{"compound": "baddeleyite-type hafnium oxide", "system": "interstitial Ni, net spin 0 μB at charge +2 and 1 μB at charge +1", "method": "r²SCAN + one-dimensional multiphonon theory with HSE06 coupling", "remark": "the host also self-traps holes; such values missed their lab check badly, and real capture can be far faster", "direct multiphonon capture cross-section at 300 K (hole capture at charge +1) [cm²]": 5.2e-20}